First-principles data

InGaZnO₄ in the amorphous state, Zn atom (bonded to 3 O and 1 H; to 4 O without the defect; 1.75 Å from the defect) at an O vacancy holding one H (charge +1; as H on metal; the missing O was bonded to 2 Ga and 1 Zn; nearest metals Ga at 1.8 Å, Zn at 1.8 Å, Ga at 2.9 Å, Zn at 3.8 Å and Ga at 3.9 Å) by LAK on r2SCAN geometries (remark: such values missed their lab check; a learned potential made the glass) → C_Q(⁶⁷Zn) -26.3 MHz